Computed values

anatase TiO2 supercell of 16 formula units with 2 Y and 1 W substituting for Ti, lowest arrangement found, stress-free, space group P1 | DD-PBE0 on r2SCAN+rVV10 geometries (remark: not checked against measurements) | calculated E_gap: 3.66 eV
non-crystalline In–Ga–Zn oxide with [In]:[Ga]:[Zn] = 3:1:1, In atom (bonded to 5 O; 2.74 Å from the defect) at interstitial H (charge +1; as a hydroxyl; nearest metals Zn at 2.4 Å, In at 2.6 Å, In at 2.7 Å, In at 2.8 Å and In at 3.4 Å) | LAK on r2SCAN geometries (remark: such values missed their lab check, which had only other elements; a learned potential made the glass) | nuclear quadrupole interaction constant C_Q(¹¹⁵In): 186 MHz
corundum (Al2O3), defect pair of Si incorporated on the Al sublattice and La incorporated on the Al sublattice, in its lowest form at each charge | DFT (r2SCAN) (remark: not checked against measurements) | trace of the relaxation volume tensor for q = +1, E_F at the VBM: 15.2 Å³ | defect relaxation volume in charge state +1 at E_F = E_CBM: 23.1 Å³ | strain derivative of the defect formation energy, dE_f/dε, for biaxial tension in the (001) plane, q = +1, E_F at the VBM: -437 meV/% | dE^f/dε under [100] uniaxial tension, charge state +1, E_F = E_V: -154 meV/%
TiN(111) slab with a full monolayer of NH at the lattice sites of the next N layer, band of the antisymmetric Ti-N stretch of N bonded to Mo and three Ti (mixed with the antisymmetric Ti-N stretch of NH bonded to three Ti; Mo-Cl stretch of Cl bonded to Mo; one mode per cell) at the reacting site after the step N-H* + MoO2Cl2 → N-MoO2Cl* + HCl, 0.9 nm² cell | DFT (PBEsol) (remark: such values missed their lab check in r2SCAN+rVV10; an idealized termination; the product may have lower forms; less sure, as it couples to atoms that were held) | harmonic frequency ω: 400 cm^-1
stibnite (Sb2S3), C incorporated on the Sb sublattice, on the 4c site with 5 S neighbours at a mean 2.70 Å | hybrid DFT (HSE06) (remark: a charge may not be stable; not checked against measurements) | zero-phonon line energy E_ZPL for capture of a hole by the defect with charge -1: 1.57 eV | reorganisation energy λ for hole capture by a centre of charge -1: 0.34 eV | mean phonon energy E_ph for capture of a hole by the -1 charge state: 35 meV | lower bound on the electron–phonon coupling strength (Huang–Rhys S) for hole capture at defect charge -1: 9.7 | classical barrier for nonradiative hole capture in charge state -1: 1.13 eV | peak emission energy E_em for hole capture at charge -1 (if radiative): 1.23 eV
non-crystalline In–Ga–Zn oxide with [In]:[Ga]:[Zn] = 4:2:3, Zn atom (neighbours O at 1.89, 1.95, 2.03 and 2.06 Å; nearest metal Zn at 2.67 Å; 4.77 Å from the defect) at an O vacancy holding one H (charge 0; as H on metal; the missing O was bonded to 2 In and 1 Zn; nearest metals Zn at 1.8 Å, In at 1.8 Å, In at 3.3 Å, Ga at 3.5 Å and In at 3.5 Å) | DFT (r2SCAN) (remark: not checked against measurements; a learned potential made the glass; it may ionize in a larger cell; the isotropic part lacks core polarization; this form is never the stable one in HSE06) | zinc-67 isotropic hyperfine constant: -1.4 MHz | smallest-magnitude ⁶⁷Zn A-tensor principal component: -0.6 MHz | principal value of A(⁶⁷Zn) with the second-largest magnitude: 1.3 MHz | ⁶⁷Zn hyperfine coupling A_zz (largest-magnitude principal value): -4.9 MHz
bilayer of a-HfO2 on top of a-InGaZnO4, O atom (bonded to 1 Ga at 1.79 Å, 1 Zn at 1.95 Å and 1 In at 2.23 Å; 2.7 Å from the defect's centre; 5.0 Å into the amorphous InGaZnO4 from the interface) at an O vacancy (charge +2; 6.3 Å into the amorphous InGaZnO4 from the interface) in a stack | PBEsol ΔSCF on HSE06 geometries (remark: atoms' shifts narrowly missed their lab check; one small model of the interface; includes a wider rearrangement of the stack; atoms move off their sites) | O 1s BE shift vs. the same atom without the defect: 0.14 eV | O 1s binding-energy shift excluding final-state screening, vs. the same atom with no defect: 0.16 eV | final-state contribution to the O 1s core-level shift relative to the same atom without the defect: -0.02 eV
CH3OH* → CH2OH* + H* on Ru(0001) with 1.3 2,3-dimethylbutadiene molecules per nm² preadsorbed, 1.59 nm² cell, dmbd: 2,3-dimethylbutadiene | rev-vdW-DF2 (remark: this method missed its lab check on clean surfaces' barriers; the clean surface's cell may differ in width) | E_TS(covered) − E_TS(clean), both relative to the gas phase: 0.15 eV
reaction Rh(acac)(cod)* + O* → Rh(cyclo[CCH2CH2CHCHCH2CH2CH])(acac)* + OH* on Rh(100), acac: acetylacetonate, cod: 1,5-cyclooctadiene | r2SCAN+rVV10//rev-vdW-DF2 (remark: this method puts whole depositions too far uphill) | reaction energy with each species adsorbed separately: -0.75 eV
β-Si3N4(0001) functionalized with NH2 at 6.0/nm² and NH at 6.0/nm², band of the C-H stretch of CH2 bonded to C and N (mixed with the C-H stretch of CH3 bonded to N; the lower in wavenumber of 2 such; 4 modes per cell) at the reacting site after the step N-H* + Hf(NEtMe)4 → N-Hf(NEtMe)3* + HNEtMe, 1.5 nm² cell | rev-vdW-DF2 (remark: the product may have lower forms) | average interatomic distance in the bonds that stretch: 1.117 Å
self-supported h-BN sheet one atomic layer thick, one impact of a neutral 25 eV Cl atom, incident along the normal, on a line that passes 0.71 Å from B at the top and 0.73 Å from N at the top, slab at 0 K, at the moment of the greatest force on the projectile | DFT (r2SCAN) (remark: not checked against measurements; one trajectory, not a mean) | potential energy referenced to the undisturbed surface and a distant projectile: 11.79 eV
4H-SiC in P63mc, no. 186, defect pair of Ge incorporated on the Si sublattice and B incorporated on the C sublattice, in its lowest form at each charge | DFT (r2SCAN) (remark: not checked against measurements) | lowest eigenvalue of the elastic dipole tensor in charge state 0 (positive for lattice expansion): 4.5 eV | intermediate eigenvalue of the elastic dipole tensor in charge state 0 (positive for lattice expansion): 13.5 eV | P_1 in the 0 charge state (elastic dipole principal values ordered P_1 ≥ P_2 ≥ P_3, positive for dilatation of the crystal): 14.3 eV
bare monoclinic HfO2(001), surface O atom (bonded to 2 Hf, and to B of the adsorbate; level with the adsorbate-free surface's top heavy atom) beside intact adsorbed BF3, coverage 0.95 per nm² | HSE06 ΔSCF on r2SCAN+rVV10 geometries (remark: its lab check passed, but had no case like this; the surface is metastable, as it has a lower form; partly dissociated, with a bond stretched by over 18%; at best metastable, as a reacted form is lower; a bond of the surface opens) | BE(O 1s) relative to E_vac of the surface prior to adsorption (single-line experimental calibration): 537.11 eV | O 1s relative binding energy (substrate line set to zero): 1.07 eV
beta-Ga2O3 in C2/m, Ca on Ga's site next to Li on Ga's site, charge 0, spin 1/2, on the Ga site with 4 O at a mean 1.84 Å and the Ga site with 6 O at a mean 2.00 Å, about C1 symmetry, nucleus: Ga with 4 O at 1.79 to 2.00 Å, 2.77 Å from the atom with the most spin | PBEsol on HSE06 geometries | ⁶⁹Ga quadrupolar coupling constant C_Q: 55.1 MHz | N↑ − N↓ in the atom's Voronoi cell: -0.001 electrons
CH2CNH(ads) → CH2CN(ads) + H(ads) on CoSi2(110) with mixed Co/Si termination | harmonic transition-state theory on rev-vdW-DF2 (remark: this method missed its lab check on barriers) | decadic logarithm of the forward rate coefficient in s⁻¹ at 200 °C: 1.8 | decadic logarithm of the forward rate coefficient in s⁻¹ at 300 °C: 3.8 | decadic logarithm of the forward rate coefficient in s⁻¹ at 400 °C: 5.2 | log10 of the site-normalized backward rate constant in s⁻¹ at unit coverages, 300 °C: 7.7 | log10 of the reaction probability per gas-surface collision at 300 °C: 0.0
the reaction ZrCp2Cl2* + AlI2* → ZrCp2Cl* + AlClI2* on Al-terminated D023-ZrAl3(110) | rev-vdW-DF2 (remark: this method missed its lab check; a lower minimum lies just before the saddle; the top lies below the separated reactants or products) | E_a relative to separately adsorbed reactants: -0.11 eV
amorphous Ga-Zn-O with Ga:Zn = 5:1, Ga atom (neighbours O at 1.82, 1.86 and 1.88 Å; H at 1.55 Å; nearest metal Ga at 3.14 Å; 1.55 Å from the defect) at an O vacancy holding one H (charge +1; as H on metal; the missing O was bonded to 3 Ga; nearest metals Ga at 1.8 Å, Ga at 2.3 Å, Ga at 3.1 Å, Zn at 3.1 Å and Ga at 3.5 Å) | DFT (r2SCAN) (remark: not checked against measurements; a learned potential made the glass; without the cell's charged background, about 0.2 eV higher per unit of positive charge; with the core hole its sign may differ) | initial-state gallium 1s core-electron binding energy minus its mean value in the film without defects: 0.23 eV | change in the atom's initial-state Ga 1s binding energy on introducing the defect: 0.05 eV
solid Al(C9H16NO2)3 (C9H16NO2 has SMILES CCOCCN=C(C)C=C(C)[O-]), molecular crystal, space group P21/c, 4 formula units per primitive cell, hypothetical packing copied from the Ga analogue | r2SCAN-D4//rev-vdW-DF2 (remark: the same calculation in rev-vdW-DF2 missed its lab check on differences between like compounds) | electronic sublimation energy (no vibrational corrections): 150.8 kJ mol⁻¹ | estimated sublimation enthalpy ΔH_sub at 298 K (static ΔE_sub − 2RT): 145.8 kJ mol⁻¹ | D4 contribution to ΔE_sub (static): 104.4 kJ mol⁻¹
amorphous InGaZnO4 (cooled at 3 K/ps), O atom (bonded to 3 In and 1 Zn; 3.77 Å from the defect) at an O vacancy with one H 4.4 Å away (charge +1; as H on metal; the missing O was bonded to 2 Ga and 1 Zn; the metals nearest to the vacant site are Ga at 1.8 Å, Ga at 2.0 Å, Zn at 2.7 Å, Zn at 2.9 Å and Zn at 3.2 Å) | LAK on r2SCAN geometries (remark: such values missed their lab check; a learned potential made the glass; the sign means little, as η is near 1) | C_Q (e²qQ/h) of ¹⁷O: 2.10 MHz
Zn2SnO4 (P4122) with Ge at 1.5×10²¹ cm⁻³ on 12.5% of Sn sites, periodic array of neutral dopants, at the undoped r2SCAN lattice, no spin-orbit coupling | LAK on r2SCAN geometries (remark: the same calculation in HSE06 missed its lab check) | calculated E_g(doped) − E_g(undoped), taken between host-like band edges: -0.033 eV
aluminum arsenide (AlAs), defect pair of an As-site vacancy and Si incorporated on the Al sublattice, in its lowest form at each charge | DFT (r2SCAN) (remark: the pair may not be bound; not checked against measurements) | lowest principal elastic dipole moment at charge +2 and E_F = E_v (positive sign: defect expands the lattice): -0.3 eV | middle principal elastic dipole moment at charge +2, Fermi level at VBM (sign convention: positive expands the crystal): -0.3 eV | largest principal elastic dipole component, q = +2, Fermi level referenced to and set at the VBM (positive sign for lattice dilation): 0.0 eV
Si(110) covered with hydrogen except at the reacting site, band of the Si-H stretch of SiH bonded to three Si (2 modes per cell) at the reacting site before the step Br* + H* → HBr(g) (at two bonded surface atoms (Ge-Br and Ge-H)), 1.3 nm² cell | r2SCAN+rVV10 (remark: not checked against measurements) | out-of-plane IR intensity per cell: 11 km/mol
rhombohedral BaTiO3, Pb incorporated on the Ba sublattice, in the growth that favours it most, with chemical potentials relative to the elements of 0 eV for Pb and -4.3 eV for Ba | r2SCAN with HSE06 band edges (remark: not checked against measurements) | formation energy at the VBM for charge state +2: -1.09 eV | formation energy at the VBM for charge state 0: 0.10 eV | E_form (E_F at midgap): 0.10 eV
alpha-quartz GeO2 in P3121, no. 152, Ge-site vacancy, net spin 1 μB at charge -1 and 0 μB at charge -2, in a metastable form at charge -1 | DFT (r2SCAN) (remark: one charge is never the lowest (negative U); one vibration describes it poorly; from an extrapolated curve; such values missed their lab check) | Huang–Rhys S of the final charge state -1 after a vertical transition at the geometry of charge state -2: 62
Os2Al3 intermetallic in I4/mmm, no. 139, O at a vacancy of Os near Os on Al's site, replacing one 4e Al atom | DFT (PBEsol) (remark: not checked against measurements) | formation energy relative to that of off-center O on Al's site, at the 4e Al site: -0.75 eV
P21/c HfO2 with 3.12% of the cations replaced by La and 3.12% by V, stress-free, one quasi-random Hf30LaVO64 cell | r2SCAN+rVV10 (remark: not checked against measurements) | ΔE vs. Pca2_1: -30.5 meV per formula unit
nickel silicide (Ni3Si) in Pm-3m, no. 221, Cl at an interstitial site, under 1 bar of Cl2, if no compound forms | DFT (r2SCAN) (remark: not checked against measurements; the small cell strains the interstitial, raising its energy) | log10 of the equilibrium concentration of dissolved Cl in atoms per host atom at 100 °C: -93.3 | log10 of the equilibrium concentration of dissolved Cl in atoms per host atom at 400 °C: -53.4 | log10 of the equilibrium concentration of dissolved Cl in atoms per host atom at 800 °C: -34.9
bare (110) facet of GaAs, band of the Ga-N stretch of N bonded to two C and Ga (mixed with the skeletal bend at N bonded to two C and Ga; the higher in wavenumber of 2 such; one mode per cell) at the reacting site after the step SiMe3(NMe2) → SiMe3* + NMe2*, 1.4 nm² cell | r2SCAN+rVV10 (remark: the product may have lower forms) | average interatomic distance in the bonds that stretch: 1.873 Å | axial component of the bond's Cartesian interatomic force constant: 14.1 eV/Å² | contrib. of named motion to band: 50 %
LaCu2Si2 in I4/mmm | DFT (PBEsol) (remark: not checked against measurements) | EPC constant λ: 0.274 | λ_tr along the a axis: 0.279 | λ_tr along the c axis: 0.279 | ω_ln (log-averaged phonon frequency): 18.9 meV
OH- and H-covered (10-10) face of AlN (one OH on each topmost aluminum, one H on each topmost nitrogen), etch step *Al + *OH + HF(g) + NH3(g) → *Al-F + H2O(g) + NH3(g) (HF turning OH into H2O, with NH3 as the proton's relay), 0.93 nm² cell | HSE06-D3(BJ)//r2SCAN+rVV10 (remark: not checked against measurements; the surface is metastable, as it has a lower form) | co-adsorption energy of the two reactant molecules (negative if bound): -1.27 eV | net energy change from isolated reactants to isolated products: -0.38 eV | adsorbed product complex energy with respect to the isolated reactants: -1.38 eV | energy to remove the two co-adsorbed product molecules to the gas phase: 1.00 eV
trimethyl(methylcyclopentadienyl)platinum(IV) on the clean W(110) surface, coverage 0.88 per nm², intact | r2SCAN+rVV10 (remark: partly dissociated, with a bond stretched by over 18%; at best metastable, as a reacted form is lower in r2SCAN+rVV10) | slab deformation energy: 0.41 eV | interaction energy of the strained adsorbate and surface in the distortion/interaction analysis: -10.44 eV
P on Si's site near the interface of Si4O5N2 on Si(001), 1.6 Å into the amorphous Si4O5N2 from interface 2, at a site bonded to 1 N + 3 O | hybrid DFT (HSE06) (remark: one site in one model; one charge is only metastable; includes a wider rearrangement of the stack; this method missed its lab check) | +1/0 trap level above the silicon valence band edge: 1.48 eV | depth of the (+1/0) transition level below the Si conduction band edge: -0.36 eV | +1/0 trap level above the valence band edge of amorphous Si4O5N2: 3.75 eV | depth of the (+1/0) defect level below the conduction band edge of amorphous Si4O5N2: 2.26 eV | +1/-1 trap level above the silicon valence band edge: 1.43 eV | depth of the (+1/-1) transition level below the Si conduction band edge: -0.31 eV